Simulation summary

crystal  space group  system  theory  remark  result
V5Se4  I4/m  Lu substituting for V (12-fold site), 1 in 15  hybrid DFT (HSE06)  -  average DOS within approximately ±0.4 eV of the Fermi level 0.467 states/eV per atom
V2Se3SN6Cl4  #1  -  HSE06+D3  -  volume 20.1 Å^3/atom
CoAl5 (10-10) surface  #164  4.9 Å thick film  MACE-MPA-0 (machine-learned potential)  -  E_surf 1.07 J/m^2
Tl2Cu2ZrS4 (010) surface  #12  5.6 Å thick film  hybrid DFT (HSE06)  -  computed Eg^dir 2.138 eV
RbNa2NiO2 (100) surface  #139  4.6 Å thick film  hybrid DFT (HSE06)  -  max. atomic spin moment ms 0.951 μ_B
Bi4As3  R-3m  neutral Bi vacancy (6-fold site), 28-atom cell, Bi-rich  r²SCAN+D4+SOC  doubtful: it includes the strain energy of another functional's geometry  formation enthalpy 0.23 eV
In4GaAlSb6  Pmm2  Pb substituting for In (site 2 of 4), 1 in 8  SevenNet-0 (machine-learned potential)  -  ΔE_sub 0.09 eV
TiAl3-type VPt3  -  point defect Sc_Pt (site 2 of 2), 1-in-27 replacement  HISS  -  average DOS within approximately ±0.4 eV of the Fermi level 0.444 states/eV per atom; spin polarisation near the Fermi level 29.16 %; net spin magnetic moment per cell 13.77 μ_B; max. atomic spin moment ms 2.071 μ_B
ZrTi3O8  Pm  -  DFT (r2SCAN)  -  volume 12.1 Å^3/atom
BeZnSi2As4  #82  -  DFT (PBEsol)  doubtful  mean clamped-ion dielectric constant 11.97; long-wavelength refractive index n∞ averaged over polarisation directions 3.461
HfVS4  #164  -  OFR2  -  average DOS within approximately ±0.4 eV of the Fermi level 0.398 states/eV per atom; spin polarisation near the Fermi level 84.99 %; max. atomic spin moment ms 1.189 μ_B
Y2Pd2In  #127  -  r²SCAN+SOC  doubtful  average DOS within approximately ±0.2 eV of the Fermi level 0.443 states/eV per atom
Ni2AsSe2  #194  sheet, 1 layer thick  rev-vdW-DF2  -  work function Φ 5.37 eV
CaPt2GaSn (100) surface  #129  8.5 Å thick film  DFT (PBEsol)  -  E_surf 1.01 J/m^2
theta-aluminium oxide  -  point defect Re_Al (4-fold site), 1-in-12 replacement  hybrid DFT (HSE06)  doubtful: two programs disagree under PBEsol  max. atomic spin moment ms 1.105 μ_B
Au2Ag  #62  neutral point defect Ag_Au (site 2 of 2), Au-rich case, periodic cell with 24 atoms  PET-OMat-S (machine-learned potential)  -  formation enthalpy 0.15 eV